Simulation summary

Formula & Space group & Case & Theory & Remark & Top optical phonon [cm-1] \\
\hline
RbLiH2Cl4 & I422 & - & SevenNet-0 (machine-learned potential) & without LO-TO splitting & 854 \\
cubic intermetallic NbRu$_{2}$Al & Fm$\bar{3}$m & [111] axis strained uniaxially by +1.5% & HISS & without LO-TO splitting & 322 \\
orthorhombic yttrium cobalt ruthenium phosphide (Y$_{2}$CoRu$_{3}$P$_{4}$) & C222 & -1% isotropic strain within the (001) plane & PET-OMat-S (machine-learned potential) & without LO-TO splitting & 428 \\
cubic perovskite MgTlF$_{3}$ & - & under an applied pressure of 8 GPa & PBEsol & without LO-TO splitting & 486 \\